HSE06 run on 4H-silicon carbide, germanium-vacancy pair (Ge_Si–V_C), 4H polytype, charge -1, spin 1/2, on the hexagonal site of C and the hexagonal site of Si, about C1 symmetry, nucleus: Si with 4 C at 1.88 to 1.90 Å, 3.09 Å from the atom with the most spin finished: net unpaired spin inside the atomic Voronoi polyhedron = 0.023 electrons, l = 0 projected spin population in the atom's PAW sphere = 0.004 electrons, Np↑ − Np↓ in the atom's PAW sphere = 0.008 electrons, atomic d spin population ρd (PAW sphere) = 0.003 electrons
HSE06 run on diamond cubic silicon, carbon-oxygen pair (C_i–O_i), charge +1, spin 1/2, about Cs symmetry, nucleus: Si with 4 Si at 2.33 to 2.36 Å, 5.15 Å from the atom with the most spin, mean of 2 alike (remark: sensitive to the k-mesh) finished: net unpaired spin inside the atomic Voronoi polyhedron = 0.016 electrons, l = 0 projected spin population in the atom's PAW sphere = 0.001 electrons, Np↑ − Np↓ in the atom's PAW sphere = 0.006 electrons